Computed values

According to HSE06, aluminum-site germanium next to aluminum-site calcium in AlN (charge -1, spin 1/2, about C1 symmetry, nucleus: Al with 4 N at 1.83 to 1.90 Å, 3.27 Å from the atom with the most spin) (remark: this charge is never the stable one; the isotropic part lacks core polarization) has an aluminum-27 A-tensor principal value closest to zero of 24.0 MHz, an intermediate-magnitude principal value of the ²⁷Al hyperfine tensor of 24.2 MHz and a largest-magnitude principal component of A(²⁷Al) of 31.1 MHz.